Computed values

formula & case & functional & remark & result \\
\hline
scission of CH3CHC* into CH2CHC* and H* on the (100) face of the δ phase of Ni2Si terminated by Ni (axes b < a < c) & - & rev-vdW-DF2 & not checked against measurements & energy of reaction with all species adsorbed separately 0.27 eV \\
initially bare α-Al2O3(0001), after replacing 5.1 O per nm² by 2 Br each & 1.37 nm² cell & HSE06//r²SCAN+rVV10 & a rebuilt layer, which a real surface needn't reach & vacuum level shift relative to the unmodified surface, referenced to the electrostatic potential deep in the slab 3.28 eV \\
Sc impurity at the Sigma 3 (112) symmetric tilt boundary about [1-10] in bcc Mo & one solute atom per 0.73 nm² & r²SCAN & only its sign was checked against measurements & Rice-Wang change in cleavage work per impurity atom (negative when embrittling), impurity at its minimum-energy site on either cleaved surface -1.19 eV; ΔW_sep (solute at its lowest-energy fracture-surface site) -0.26 J m-2 \\
hexagonal wurtzite AlN(0001) slab between the N-terminated (111) surfaces of two TiN electrodes shorted together & 8 cation planes thick, rock-salt TiN strained to fit the film, abrupt single-domain model & PBEsol on r²SCAN+rVV10 geometries & the same calculation in r2SCAN+rVV10 missed its lab check; an electrode reconstructed; sensitive to the k-mesh; includes any change in the interface's bonding & change in electron Schottky barrier height on polarization reversal (P away from minus toward the electrode) -0.37 eV \\
monolayer 1T-HfS2 (free-standing) containing OH_S & - & rev-vdW-DF2 & - & most stable charge state for E_F at midgap 1 e \\
gas-phase dissociative ionization e⁻ + BCl3(py) → BCl2(py) + Cl⁺ + 2 e⁻ & py: pyridine & PBE0-D3(BJ)//ωB97X-D3(BJ) & not checked against measurements & thermochemical threshold at 0 K 16.56 eV \\
a-InGaZnO4 (low density, 4.75 g/cc) & In atom (bonded to 5 O; to 6 O without the defect; 2.56 Å from the defect) at an O vacancy holding two H (charge +2; as one H on metal and a hydroxyl; the missing O was bonded to 2 In, 1 Ga and 1 Zn; nearest metals Ga at 1.9 Å, In at 2.2 Å, In at 2.6 Å, Zn at 2.6 Å and Zn at 3.5 Å) & LAK on r²SCAN geometries & such values missed their lab check, which had only other elements; a learned potential made the glass & ¹¹⁵In NQCC (C_Q) 249 MHz \\
Yb-doped wurtzite GaN with Yb on 33.3% of cation sites & stress-free, one quasi-random Ga32Yb16N48 cell, uniform polarization reversal through the layered hexagonal structure & HSE06 on r²SCAN+rVV10 geometries & not checked against measurements & ferroelectric switching barrier 247.9 meV per formula unit \\
amorphous In-Ga-Zn-O (In:Ga:Zn = 1:3:2) & Ga atom (neighbours O at 1.78, 1.80 and 1.86 Å; nearest metal Ga at 2.97 Å; 1.76 Å from the defect) at an O vacancy (charge +1; the missing O was bonded to 1 In and 3 Ga; nearest metals Ga at 1.6 Å, Ga at 1.8 Å, Ga at 2.3 Å, In at 2.4 Å and Ga at 3.2 Å) & HSE06 on r²SCAN geometries & not checked against measurements; a learned potential made the glass; this method's Ga and In couplings were 30 to 70% too small in two measured radicals; the isotropic part lacks core polarization; this form is never the stable one in HSE06 & ⁶⁹Ga isotropic hyperfine coupling constant 594 MHz; ⁶⁹Ga hyperfine tensor eigenvalue closest to zero 542 MHz; principal ⁶⁹Ga hyperfine coupling constant of intermediate magnitude 544 MHz; principal ⁶⁹Ga hyperfine coupling constant of largest magnitude 695 MHz \\
hydroxylated rutile SnO2(110), with 4.7 terminal OH and 4.7 bridging OH per nm² & reaction O-H* + MoO2Cl2 → O-MoO2Cl* + HCl (first ligand exchange), 1.29 nm² cell & rev-vdW-DF2//r²SCAN+rVV10 & not checked against measurements; sensitive to the slab's thickness & binding energy before reaction (negative if bound) -0.68 eV; energy of the separated products relative to the separated reactants -0.07 eV; energy change from the separated reactants to the separated products, at the energetically preferred site found -0.12 eV; reaction energy from separated reactants to adsorbed products, before desorption -0.14 eV; energy needed to release the adsorbed product into the gas phase 0.07 eV \\
gaseous TiCl2(NMe2)2 & name: dichlorobis(dimethylamido)titanium & ωB97M-V//ωB97X-D3(BJ) & - & N(2p) character of the hole left by vertical ionisation 60 %; H(1s) character of the hole left by vertical ionisation 15 %; Ti(3d) character of the hole left by vertical ionisation 11 %; Cl(3p) character of the hole left by vertical ionisation 9 %; rms radius of the orbital vacated by ionization without geometry relaxation 1.7 Å \\
F2 adsorbed on freestanding monolayer h-BN & coverage 0.74 per nm², reacted: split into F (on N) and F (on B), 1 F-F bond opened & RPBE-D3//r²SCAN+rVV10 & not checked against measurements; other products may be lower & reactive chemisorption energy, gas-phase reference (negative = exothermic) -1.43 eV \\
amorphous Si2N2O with 1.7 NH2, 3.4 OH and 3.4 NH per nm² & - & HSE06 ΔSCF on r²SCAN+rVV10 geometries & its lab check passed, but had no case like this; one small patch, and a learned potential made the glass; the surface is metastable, as it has a lower form & Si 2p3/2 binding energy (interior line, about 5 Å deep, referenced to the vacuum level, calibrated to one measured line) 106.70 eV; N 1s binding energy (interior line, about 5 Å deep, referenced to the vacuum level, calibrated to one measured line) 402.26 eV; O 1s binding energy (interior line, about 5 Å deep, referenced to the vacuum level, calibrated to one measured line) 536.32 eV \\
nitrogen substituting for oxygen near the interface of amorphous Al2O3 on amorphous InGaZn4O7 & 6.4 Å into the amorphous InGaZn4O7 from interface 1 & TASK & one site in one model; the glass itself may hold the carrier; includes a wider rearrangement of the stack; the same calculation in HSE06 missed its lab check & +3/+2 CTL referenced to the VBM of amorphous InGaZn4O7 0.65 eV; +2/+1 CTL referenced to the VBM of amorphous InGaZn4O7 0.59 eV; +2/-1 CTL referenced to the VBM of amorphous InGaZn4O7 0.49 eV; +1/-1 CTL referenced to the VBM of amorphous InGaZn4O7 0.44 eV \\
perovskite BaTiO3 & (001) film at 0% biaxial strain, space group R3m, pseudocubic axes a ≤ b & r²SCAN+rVV10 & this method missed its lab check; the cell is polar, so this may be a frozen ferroelectric's response; r2SCAN+rVV10 missed a lab check of how strain shifts anatase's soft mode & soft-mode frequency ω_s in the a direction 175 cm^-1; frequency of the soft mode polarized along b 175 cm^-1; c-axis soft-mode frequency 177 cm^-1; relative contribution of the soft mode to the lattice dielectric constant along a 0.15; soft-mode fraction of the ionic dielectric constant along b 0.15; soft-mode fraction of the ionic dielectric tensor component ε_ion,cc 0.21 \\
amorphous In-Ga-Zn-O (In:Ga:Zn = 2:1:2) & 12 O atoms (those within 4 Å of the defect) at an O vacancy (charge 0; the missing O was bonded to 1 In, 1 Ga and 2 Zn; nearest metals Zn at 1.5 Å, Ga at 1.7 Å, In at 1.9 Å, Zn at 2.6 Å and Zn at 3.6 Å) & r²SCAN & not checked against measurements; a learned potential made the glass & average O 1s XPS binding-energy shift (initial-state approximation, referenced to the same atoms without the defect) -0.04 eV \\